When β-Al$_2$TiO$_5$ [Cmcm] (-0.75% biaxial strain in the (100) plane) is calculated with DD-r²SCANH, the calculated smallest direct gap is 6.164 eV. When GaAlWO$_6$ [P$\bar{3}$1c] (on the lattice of InAlWO6) is calculated with PBEsol (remark: without LO-TO splitting), the highest zone-center phonon frequency is 748 cm-1. When Ag$_2$SbGaO$_4$ [P$\bar{3}$m1] is calculated with HSE06, the formation energy is -0.78 eV/atom. We ran LDA on InB$_3$N$_4$ [P$\bar{4}$3m] and found that its mean electron effective mass is 0.87 m_e. We ran r2SCAN on Ba$_4$N$_2$HI [R$\bar{3}$m] (+1.5% uniaxial strain along [0001]) and found that its calculated band gap is 1.42 eV. We ran PBEsol on IrPt3 [P4/mmm] and found that its bulk modulus is 310 GPa. When ordered Sc$_{0.5}$Al$_{0.5}$N [Amm2] is calculated with PET-OMAD-S (machine-learned potential), the volume is 9.9 Å³/atom. We ran GFN1-xTB (tight binding) on ordered Ge$_{0.75}$Sn$_{0.25}$C [Pm] and found that its calculated band gap is 0.00 eV. When YCo$_2$Sn [Fm$\bar{3}$m] is calculated with HSE06 (remark: doubtful), the volume is 18.3 Å³/atom. We ran PBEsol on AgHg$_2$InSe$_4$ [I$\bar{4}$2m] and found that its volume is 28.1 Å³/atom. When ordered Ga$_{0.5}$In$_{0.5}$S$_{0.5}$Se$_{0.5}$ [R3m] (on the lattice of ScInSSe) is calculated with PBEsol, the density of states within about 0.2 eV of the Fermi level is 0.133 states/eV per atom. We ran r2SCAN on AgSr$_2$LaSe$_4$ [P2/m] and found that its hole mass (harmonic mean over directions) is 0.605 m_e. We ran r2SCAN on KLaSnF6 [P3] and found that its bulk modulus is 50 GPa. We ran WC on Hf$_3$AuCu$_2$ [P4/mmm] and found that its density of states within about 0.2 eV of the Fermi level is 1.154 states/eV per atom. When GePb$_5$C$_2$ [P3m1] is calculated with AM05, the density of states within about 0.2 eV of the Fermi level is 0.318 states/eV per atom. We ran HSE06 on Sc$_3$Y$_2$Al$_2$N$_7$ [R$\bar{3}$m] and found that its volume is 11.3 Å³/atom. When K2NiF4-type Ca2SiO4 [I4/mmm] (+2% biaxial strain in the (100) plane) is calculated with r2SCAN, the calculated smallest direct gap is 5.606 eV. We ran MACE-MPA-0 (machine-learned potential) on Ba$_2$TaSnO$_6$ [P4/mmm] (+0.75% uniaxial strain along [110]) and found that its lowest optical phonon at the zone centre (negative if imaginary) is -75.31 cm⁻¹. We ran PBEsol on NbIrCoAl [F$\bar{4}$3m] and found that its formation energy is -0.53 eV/atom. When CuAg$_2$Sn [C2/m] is calculated with PET-OMAD-S (machine-learned potential), the volume is 16.8 Å³/atom. We ran r2SCAN on YGaH$_6$ [R$\bar{3}$m] (+2% biaxial strain in the (0001) plane) and found that its volume is 8.8 Å³/atom. We ran r²SCAN+rVV10 on Hf$_3$BN$_2$ [Immm] (-1.5% biaxial strain in the (001) plane) and found that its density of states within about 0.2 eV of the Fermi level is 0.213 states/eV per atom, its energy relative to the unstrained cell is 9.701 meV/atom and its mean in-plane stress, positive in tension is -8.677 GPa. We ran MS0 on SrZrRh$_2$ [P4/mmm] and found that its calculated band gap is 0.00 eV. When CdZn$_2$Se$_3$ [P3m1] (at 1.5 GPa) is calculated with PET-OMat-S (machine-learned potential), the volume is 24.9 Å³/atom.